Simulation summary

| Formula | Theory | Vertical distance across the interface [Å] |
|---|---|---|
| CuPd(110) on Nb-ended Nb2AlC(0001) (211 MAX structure) | r2SCAN+rVV10 | 2.24 |